Calculated properties

r²SCAN gives KPbF3 (space group Pmmn) (remark: doubtful) a directional harmonic mean hole mass ⟨1/m_h*⟩⁻¹ of 2.486 m₀.
GGA-PBEsol predicts that rhombohedral GaAl2B2P5 (space group #160) has a directional harmonic mean hole mass ⟨1/m_h*⟩⁻¹ of 0.354 m₀, a G_Hill of 61.93 GPa, a Young's modulus (Voigt–Reuss–Hill average) of 154.9 GPa, a second-order elastic constant C11 of 184.2 GPa and a second-order elastic constant C12 of 53.48 GPa.
r²SCAN gives ScBi2O4Br (space group P4/mmm) a directional harmonic mean hole mass ⟨1/m_h*⟩⁻¹ of 0.825 m₀.
mBJ predicts that tetragonal CsKNa2Se2 (space group #99) has a directional harmonic mean hole mass ⟨1/m_h*⟩⁻¹ of 1.686 m₀.
r²SCAN gives triclinic Sr2Se3S3 (space group #1) a directional harmonic mean hole mass ⟨1/m_h*⟩⁻¹ of 0.802 m₀, a maximum phonon frequency at Γ (simulation cell) of 374.2 1/cm and an E_mix (ref. SrSe3 and SrS3, both Pc) of 1.668 meV/atom.
HLE17 gives rhombohedral NaCa2InCl6 (space group #146) (remark: doubtful) a directional harmonic mean hole mass ⟨1/m_h*⟩⁻¹ of 4.584 m₀.
PBEsol+D3(BJ) predicts that monoclinic CuAlTe2 (space group #6) has a directional harmonic mean hole mass ⟨1/m_h*⟩⁻¹ of 0.307 m₀.
r²SCAN predicts that Mg3STe2 (space group Imm2) has a directional harmonic mean hole mass ⟨1/m_h*⟩⁻¹ of 0.708 m₀.
vdW-DF-cx gives RbCsO (space group F-43m) a directional harmonic mean hole mass ⟨1/m_h*⟩⁻¹ of 2.171 m₀.
GGA-PBEsol gives Hg2Tl4ClF3 (space group C222) a directional harmonic mean hole mass ⟨1/m_h*⟩⁻¹ of 1.856 m₀ and a maximum phonon frequency at Γ (simulation cell) of 235.2 1/cm.
GGA-PBEsol gives trigonal RbPtO6Br (space group #149) (remark: doubtful: two programs disagree under PBEsol) a directional harmonic mean hole mass ⟨1/m_h*⟩⁻¹ of 3.135 m₀.
GGA-PBEsol gives monoclinic Sc2Hf2O7 (space group #12) a directional harmonic mean hole mass ⟨1/m_h*⟩⁻¹ of 1.875 m₀.
r²SCAN predicts that B4NP2As (space group Cm) has a directional harmonic mean hole mass ⟨1/m_h*⟩⁻¹ of 0.263 m₀.
GGA-PBEsol gives Mg2CdZnSe3S (space group Amm2) a directional harmonic mean hole mass ⟨1/m_h*⟩⁻¹ of 0.368 m₀, a G_Hill of 17.84 GPa, a Young's modulus (Voigt–Reuss–Hill average) of 48.26 GPa, a maximum phonon frequency at Γ (simulation cell) of 340.7 1/cm, an E_mix (ref. Mg2CdZnSe4 and Mg2CdZnS4, both Amm2) of -3.244 meV/atom and a Voigt-Reuss-Hill Poisson ratio ν_VRH of 0.352.
r2SCAN+D4 predicts that monoclinic AlGa3PAsSb2 (space group #6) has a directional harmonic mean hole mass ⟨1/m_h*⟩⁻¹ of 0.133 m₀ and an E_mix (ref. Ga4PAsSb2 and Al4PAsSb2, both Amm2) of 2.835 meV/atom.
GGA-PBEsol gives CaCd2ZnTe4 (space group R3m) a directional harmonic mean hole mass ⟨1/m_h*⟩⁻¹ of 0.378 m₀.